Simulation summary

| formula | space group | functional | result |
|---|---|---|---|
| LaMgGa3 | Cmcm | r2SCAN meta-GGA | heat of formation -0.56 eV atom⁻¹ |
| EuNi5 | P6/mmm | r2SCAN meta-GGA | 5d-projected local density of states at the Fermi level per eV per europium atom 0.22; 4f-projected local density of states at the Fermi level per eV per europium atom 3.08; 3d-projected local density of states at the Fermi level per eV per nickel atom 0.99 |
| Co(BrO4)2·6H2O | P-3m1 | r2SCAN+rVV10 | V_zz(Co) 10.8 ×10²¹ V/m²; asymmetry parameter of the electric field gradient at Co 0.00; Co quadrupolar coupling constant C_Q (absolute value) 110 MHz; position of the highest-frequency peak in the cobalt NQR spectrum 23.6 MHz; V_zz(H) 3.92 ×10²¹ V/m²; asymmetry parameter of the electric field gradient at H 0.12 |
| CsRbSnTe3 | P-1 | r2SCAN+rVV10 | computed spin-orbit-corrected direct band-gap energy 1.37 eV |